RbCuScF6 (space group P312) by SevenNet-l3i5 (machine-learned potential) → lowest ω<sub>opt</sub>(Γ) (< 0 if imaginary) -175.2 cm-1
Ti2Ru2Co2ZnAl (space group P-4m2) by DFT-PBEsol → lowest ω<sub>opt</sub>(Γ) (< 0 if imaginary) 125.2 cm-1
Rb<sub>2</sub>CaHgF<sub>6</sub> (space group Fm-3m) by DFT-PBEsol → lowest ω<sub>opt</sub>(Γ) (< 0 if imaginary) -74.42 cm-1, average high-frequency dielectric constant 2.421, long-wavelength index of refraction (isotropic average) 1.556, optical birefringence (extraordinary minus ordinary) 0.000
Hf<sub>2</sub>FePdP<sub>2</sub> (space group P-4m2) by DFT-PBEsol → lowest ω<sub>opt</sub>(Γ) (< 0 if imaginary) 103.8 cm-1
Sn<sub>3</sub>GeSi<sub>8</sub> (space group Cm) by PET-OMat-S (machine-learned potential) → lowest ω<sub>opt</sub>(Γ) (< 0 if imaginary) 21.80 cm-1
hexagonal close-packed Ni by DFT-PBEsol → lowest ω<sub>opt</sub>(Γ) (< 0 if imaginary) 142.2 cm-1
CsHSb<sub>2</sub>MoO<sub>9</sub> (space group P2<sub>1</sub>/c) by PET-OMat-S (machine-learned potential) → lowest ω<sub>opt</sub>(Γ) (< 0 if imaginary) 10.42 cm-1
Ni3Co3Ga2 (space group Pmmm) by MACE-MPA-0 (machine-learned potential) → lowest ω<sub>opt</sub>(Γ) (< 0 if imaginary) 114.2 cm-1